Calculated properties

| crystal | space group | system | method | remark | result |
|---|---|---|---|---|---|
| hydroxylated monoclinic ZrO2(-111), with 4.5 bridging OH per nm² | - | band of the O-H stretch of OH bonded to two Zr (6 modes per cell), 1.3 nm² cell | rev-vdW-DF2 | - | mean length of the stretching bonds 0.975 Å |
| amorphous InGaZnO_x (In/Ga/Zn molar ratio 1/2/1) | - | In atom (neighbours O at 2.09, 2.13, 2.14, 2.20 and 2.27 Å; nearest metal Zn at 3.22 Å; 3.78 Å from the defect) at an O vacancy (charge +1; the missing O was bonded to 3 In and 1 Ga; nearest metals In at 2.4 Å, In at 2.4 Å, In at 2.6 Å, Ga at 2.9 Å and Zn at 3.1 Å) | LAK on r2SCAN geometries | not checked against measurements; a learned potential made the glass; it may ionize in a larger cell; the isotropic part lacks core polarization; this form is never the stable one in HSE06 | isotropic ¹¹⁵In hyperfine coupling 94.0 MHz; principal ¹¹⁵In hyperfine value (smallest in size) 93.0 MHz; principal ¹¹⁵In hyperfine value (middle in size) 94.0 MHz; principal ¹¹⁵In hyperfine value (largest in size) 94.0 MHz |
| α-quartz silicon(IV) oxide | - | defect pair of a phosphorus-for-silicon substitution and an interstitial hydrogen atom (P_Si–H_i), charge 0, C1 symmetry, local vibrational mode: the highest of 6, mainly a stretch of P-H | RPBE at r2SCAN's lattice | - | harmonic wavenumber 2423 cm-1 |
| CsCl-type ruthenium monoaluminide | - | copper-for-aluminum substitution (CuAl) | RPBE | not checked against measurements | isotropic principal value of the elastic dipole (positive if it expands the crystal) -1.3 eV |
| amorphous InGaZnO4 of low density (5.53 g/cm³) | - | Zn atom (bonded to 4 O; 2.16 Å from the defect) at an O vacancy (charge 0; the missing O was bonded to 1 In, 1 Ga and 1 Zn; nearest metals Zn at 2.2 Å, In at 2.2 Å, Ga at 2.6 Å, Zn at 3.2 Å and Zn at 3.3 Å) | LAK on r2SCAN geometries | such values missed their lab check; a learned potential made the glass; it may ionize in a larger cell | quadrupole coupling C_Q of ⁶⁷Zn -33.1 MHz |
| antipolar orthorhombic (Pbca) ZrO2 with Sn on 6.25% of the cation sites and uncompensated vacancies on 1.56% of the O sites | - | stress-free, one quasi-random Zr30Sn2O63 cell | DFT (LDA) | not checked against measurements | calculated band gap (counting any defect levels) 2.35 eV |
| an extra Al atom in amorphous LaAlO3 | - | charge +1, Fermi level at mid-gap, mean over cells' lowest sites | PBEsol on r2SCAN geometries | not checked against measurements; a learned potential made the glass | solution energy (against bulk Al) -0.36 eV; solution energy (against a free Al atom) -4.16 eV |
| bare Mo(110) versus amorphous Si3N4 with 4.3 NH2 and 4.3 NH per nm² | - | initial uptake of MoOF4 after the inhibitor acetylacetone (enol) (100 Pa; a layer with a one-molecule gap in each cell wherever it stays), precursor at 10 Pa | transition-state theory on optB88-vdW//r2SCAN+rVV10 (no better than guessing on published processes) | r2SCAN+rVV10 missed its lab check on sticking probabilities; first steps on ideal surfaces, not a film's selectivity; one patch of a glass that a learned potential made; the limits are for a further step that takes 1 s or no time; the slab has a lower form; this approach missed its lab check on selectivity; uptake on Mo(110) may be too high | lower limit of log10 of the uptake rate on Mo(110) over that on Si3N4 (550 °C) 6.7; upper limit of log10 of the uptake rate on Mo(110) over that on Si3N4 (550 °C) 7.7 |
| bare Si(100), with buckled dimers (p(2×2)) | - | surface Si atom (bonded to 3 Si, and to O of the adsorbate; 0.3 Å below the adsorbate-free surface's top heavy atom) beside intact adsorbed AlMe2(OiPr), coverage 0.85 per nm² | HSE06 ΔSCF on r2SCAN+rVV10 geometries | its lab check passed, but had no case like this; at best metastable, as a reacted form is lower | core-level Si 2p3/2 binding energy (from the vacuum level of the adsorbate-free surface, calibrated to one measured line) 105.17 eV; core-level Si 2p3/2 binding-energy shift (relative to the substrate's own line) 0.88 eV |
| CoCp(CO)2 adsorbed on bare Ge(100), with buckled dimers (p(2×2)) | - | coverage 0.78 per nm², intact | r2SCAN+rVV10 | - | shortest bond from adsorbate Co to surface Ge 2.60 Å; largest change in Co-C bond length on adsorption 0.047 Å; largest change in C-C bond length on adsorption 0.022 Å |
| O-site vacancy in amorphous quaternary In–Ga–Zn–O, In:Ga:Zn = 1:1:4 | - | mean over sites, Fermi level at the conduction band minimum, against ½O2 | DD-PBE0 | a learned potential made the glass; not checked against measurements; some of its traps are shallow in r2SCAN, and may ionise in a larger cell | formation energy (charge 0) 3.59 eV |
| Si(OH)3-SnH3 cluster model of SiGeSn at the third transition state of silicon–tin bond scission by OH⁻ in water | - | 3 further explicit waters, etchant at 1 mol/L, associative path; at this point: H transfer | ωB97M-V/SMD//B3LYP-D4 | - | intrinsic atomic orbital charge on the central Si 1.90 e; intrinsic atomic orbital charge on the leaving Sn 0.22 e |
| reaction Mo(CH2CHCH2)Cp(CO)2* → Mo(cyclo[CCHCHCHCH])(CH2CHCH2)(CO)2* + H* on Mo(110) precovered with 1.1 (Cp) per nm² | - | 1.75 nm² cell | r2SCAN+rVV10//rev-vdW-DF2 | the same calculation in rev-vdW-DF2 missed its lab check on clean surfaces' barriers | energy of the transition state relative to the gas-phase reactant -4.75 eV; energy of the transition state less that on the clean surface, both relative to the gas -0.10 eV |
| clean (0001) surface of ruthenium | - | butanoic acid adsorbed, 1.01 nm² cell | r2SCAN+rVV10 | - | change in the cell's dipole moment on adsorption (positive if its positive end points outward) 0.58 e Å; change in work function on adsorption -1.04 eV; zero-point correction to the adsorption energy -0.01 eV; harmonic entropy of adsorption (250 °C, 1 bar) -175 J/(mol K) |
| gaseous ZnEt2(NCMe) | - | name: (acetonitrile)diethylzinc | ωB97M-V//ωB97X-D3(BJ) | not checked against measurements; the ion is at best metastable; a dipole-bound anion wouldn't show in this basis | adiabatic electron affinity -0.07 eV |
| oxygen vacancy (V_O) close to the interface between amorphous HfO2 and amorphous InGa3Zn2O8 | - | 6.3 Å into the amorphous InGa3Zn2O8 from interface 1, at a site bonded to 2 Ga + 1 In | hybrid DFT (HSE06) | one site in one model | net spin moment (charge state +2) 0.00 μB; shortest distance across the vacancy, Ga-In (charge state +2) 3.95 Å |
| OH adsorbed on Si-terminated C49-TiSi2(021) (axes a < c < b) | - | - | rev-vdW-DF2 | - | shortest bond from adsorbate O to surface Si 1.75 Å; shortest bond from adsorbate O to surface Ti 2.20 Å; O-H bond length within the adsorbate 0.98 Å |
| beryllium selenide | F-43m, No. 216 | (111) coherent twin boundary, a rotation twin | HSE06 on r2SCAN geometries | not checked against measurements | fault energy 16.6 mJ/m² |
| gaseous SiH3⁻ | - | singlet, anion of: silyl radical | ωB97X-D3(BJ) | - | harmonic wavenumber (mode 1 of 6 in ascending order) 877 cm-1; harmonic wavenumber (mode 2 of 6 in ascending order) 970 cm-1; harmonic wavenumber (mode 3 of 6 in ascending order) 971 cm-1; harmonic wavenumber (mode 4 of 6 in ascending order) 1924 cm-1; harmonic wavenumber (mode 5 of 6 in ascending order) 1924 cm-1; harmonic wavenumber (mode 6 of 6 in ascending order) 1946 cm-1 |
| OH-terminated 4H-SiC(0001) (one OH per surface Si atom) | - | bis(ethylcyclopentadienyl)ruthenium adsorbed, 0.98 nm² cell | transition-state theory on rev-vdW-DF2//r2SCAN+rVV10 | not checked against measurements; on the hexagonally stacked one of this polytype's two terraces | Arrhenius activation energy of molecular desorption (250 °C) 0.59 eV; log10 of the rate constant of molecular desorption in s⁻¹ (150 °C) 10.5; log10 of the rate constant of molecular desorption in s⁻¹ (250 °C) 11.8; log10 of the rate constant of molecular desorption in s⁻¹ (350 °C) 12.7 |
| isolated neutral Cd–Cs atom pair | - | lowest electronic state found, relative to the separate atoms | scalar-relativistic PBE0 | not checked against measurements | interaction energy (3.75 Å apart) -0.041 eV |
| germanium (space group Fd-3m) substitutionally doped with aluminum to 3.4×10²⁰ atoms/cm³ (0.781 atomic percent) | - | periodic array of neutral dopants, at the undoped r2SCAN lattice, no spin-orbit coupling, conduction band edge taken at L | DFT (r2SCAN) | not checked against measurements | band velocity relative to the undoped band's (corrected for the array's band folding, at the Fermi surface) 0.99; spectral weight kept by the unfolded band (at the Fermi surface) 97 %; share of the band on Al (at the Fermi surface) 0.9 %; share of the band on the replaced atom before doping (at the Fermi surface) 0.8 % |
| reaction of adsorbed Al(CH3CH(CH2)CH3)2 with adsorbed ScBr3 to give adsorbed Al(CH3CH(CH2)CH3)2Br and ScBr2 on the Al/Sc-terminated (111) surface of Al3Sc | - | - | harmonic transition-state theory on rev-vdW-DF2 | this method missed its lab check on barriers; no saddle was found on the path | log10 of the forward rate constant in s⁻¹ (200 °C, per site at unit coverages) 4.0; log10 of the forward rate constant in s⁻¹ (300 °C, per site at unit coverages) 5.6; log10 of the forward rate constant in s⁻¹ (400 °C, per site at unit coverages) 6.7; log10 of the backward rate constant in s⁻¹ (300 °C, per site at unit coverages) 13.1 |
| elemental tantalum | Im-3m, No. 229 | Si solute–vacancy exchange jump into a neighboring Ta site, 2.86 Å jump with fractional vector 0.5, 0.5, 0.5 | PBEsol + a wind-force scattering model | the same calculation in r2SCAN missed its lab check; its sign is often wrong in transition metals | electron-wind coefficient K, the wind's effective charge times the resistivity (negative if pushed along the electron flow) (current along the jump) 103 μΩ cm |
| clean (111) surface of copper | - | reaction AlHMe2 → AlMe2* + H* (AlHMe2 = hydridodimethylaluminium), 0.88 nm² cell, gas at 10 Pa | transition-state theory on optB88-vdW//r2SCAN+rVV10 | r2SCAN+rVV10 missed its lab check on sticking probabilities; assumes that the H is carried off; no saddle was found | log10 of the net rate per site in s⁻¹, ignoring competing reactions (150 °C) 4.5; log10 of the net rate per site in s⁻¹, ignoring competing reactions (250 °C) 4.5; log10 of the net rate per site in s⁻¹, ignoring competing reactions (350 °C) 4.4; log10 of the net rate per site in s⁻¹, ignoring competing reactions (450 °C) 4.4 |
| zinc-blende SiGe | F-43m, No. 216 | nickel diffusing interstitially, an ordered alloy, path: the lowest for long-range travel, charge 0 | DFT (PBEsol) | not checked against measurements | migration barrier 0.30 eV; migration volume (positive if pressure raises the barrier) -3.4 Å³; slope of the migration barrier with tensile biaxial strain in the (001) plane (minimum over orientations) 21 meV/%; slope of the migration barrier with tensile biaxial strain in the (001) plane (maximum over orientations) 21 meV/%; slope of the migration barrier with tensile strain under uniaxial stress along [110] (minimum over orientations) -5 meV/%; slope of the migration barrier with tensile strain under uniaxial stress along [110] (maximum over orientations) 25 meV/% |
| dissociative attachment process e + WF3(OH) → F⁻ + WF2(OH) in the gas phase | - | - | r2SCAN-D4//ωB97X-D3(BJ) | not checked against measurements; a ground state's spin is unsure | thermochemical threshold energy at 0 K 2.32 eV |
| gas-phase decomposition of the GeCl3(OSiH3)⁻ anion to SiH3O⁻ and neutral GeCl3 | - | - | ωB97M-V//ωB97X-D3(BJ) | not checked against measurements | dissociation energy at 0 K 2.91 eV |
| the gas-phase dissociative ionization e⁻ + W(NH3) → W + NH3⁺ + 2 e⁻ | - | - | r2SCAN-D4//ωB97X-D3(BJ) | not checked against measurements; a ground state's spin is unsure | thermochemical threshold energy at 0 K 10.55 eV |
| amorphous In-Ga-Zn oxide (In:Ga:Zn = 1:3:6) | - | O atom (neighbours Ga at 1.81 Å (which has 4 O), Zn at 2.03 Å (5 O), Zn at 2.03 Å (5 O), In at 2.49 Å (6 O)), defect-free, quenched sample 4 | LAK ΔSCF on r2SCAN geometries | not checked against measurements; a learned potential made the glass | core-level O 1s binding-energy shift (relative to its element's mean in the defect-free film) -0.27 eV |
| baddeleyite-type hafnium(IV) oxide | - | defect pair of a titanium-for-hafnium substitution and an oxygen monovacancy (TiHf–VO), charge 0, spin 1, on the O site with 3 Hf at a mean 2.08 Å, about C1 symmetry, nucleus: O with 4 Hf at 2.10 to 2.30 Å, 6.01 Å from the atom with the most spin | PBEsol on HSE06 geometries | - | isotropic ¹⁷O hyperfine coupling a -5.83 MHz; axial ¹⁷O hyperfine coupling b (A∥ = a + 2b) -0.59 MHz; quadrupole coupling eQVzz/h of ¹⁷O -0.98 MHz; net spin on the atom (in its Voronoi cell) 0.009 electrons |
| anatase (titanium(IV) oxide) | - | scandium-for-titanium substitution (ScTi) | DD-RSH-CAM | this method missed its lab check | highest stable charge 3 e; lowest stable charge -1 e |